LiLa2FeO6 (R-3, No. 148)
functional: PBEsol+U
remark: not the ground state
net moment: 0.30 μB per atom

ScBi (Pm-3m, No. 221)
functional: LDA
calculated band gap: 0.00 eV